Calculated properties

[LDA] B2TeSeS2 in P-1, No. 2 (remark: doubtful: it includes the strain energy of another functional's geometry): mixing enthalpy with respect to P-1 BSeS and P-1 BTeS = 1.484 meV per atom